Calculated properties

r2SCAN meta-GGA predicts that interstitial Co in diamond cubic Si in Fd-3m (in its lowest form at each charge) (remark: the spin is unsure) has a lowest principal value of the force dipole tensor at defect charge q = 0 (positive when it dilates the crystal) of 3.3 eV, a second-largest principal component of the elastic dipole tensor for charge state 0 (positive if the defect expands the lattice) of 3.3 eV and a highest principal component of the elastic dipole tensor, P$_{max}$ (charge state 0, positive for expansion of the host) of 3.6 eV.

RPBE ΔSCF on r2SCAN+rVV10 geometries gives an F atom (in HF, which has no bond to the surface; bonded to H; donating an H bond to O) of reacted hexafluorobutadiene (split into C4HF5 (with H from the slab, with no bond to the surface) and HF (with H from the slab, with no bond to the surface)) on (111) face of TiN with a full O adlayer, one-third H-capped, occupying the positions of the missing next N layer (coverage 1.08 × 10¹⁴ cm⁻²) (remark: its lab check passed, but had no case like this; an idealized termination; other products may be lower) a F 1s core-level binding energy (CLBE, Fermi-level reference, aligned to one measured peak) of 685.40 eV.

RPBE gives trigonal silica in P3$_{1}$21 (α-quartz-type, [2$\bar{1}$$\bar{1}$0] compressive loading, uniaxial stress conditions) (remark: not checked against measurements) an ideal compressive strength (first maximum of the true stress) of 14.8 GPa and a compressive engineering strain at peak stress of 20 %.

CCSD(T)//ωB97X-D3(BJ) predicts that the gas-phase protolysis SiH2Cl2 + HCOOH → SiHCl2OCHO + H2 has an enthalpy change from reactants to products at 298 K of -81.0 kJ/mol.